Calculated properties

Task: estimate the WC result for AgNiAsI (space group #160) (remark: doubtful: it includes the strain energy of another functional's geometry).
Answer: energy of formation 0.01 eV per atom

Q: What does rVV10 give for ordered SnSe0.5Te1.5 (space group #156)?
A: The energy of formation is -0.05 eV per atom.

Task: estimate the SevenNet-l3i5 (machine-learned potential) result for HfSiC2 (space group #160).
Answer: energy of formation -0.03 eV per atom

Q: What does r²SCAN give for NiHfO3 (space group R-3) (remark: doubtful: it includes the strain energy of another functional's geometry)?
A: The energy of formation is -2.62 eV per atom.